{"formula": "Fr2MoOCl5", "sg": "I4mm", "case": "(100) surface, 14.5 Å film", "xc": "PBEsol", "magnetic moment [Bohr magnetons per atom]": 0.11}